[LDA] CsPbCl3 (space group Pm-3m), same cell size and shape as CsPbBr3: mean electron effective mass = 0.26 m_e
[rVV10] Xe (space group Fm-3m), at 4 GPa: mean electron effective mass = 0.44 m_e
[rev-vdW-DF2] GeI3 (space group R-3): mean electron effective mass = 0.94 m_e
[mBJ] BaSr2Ti3O9 (space group P-3m1), +2.4% (0001) biaxial strain, out-of-plane dimension fixed: mean electron effective mass = 0.86 m_e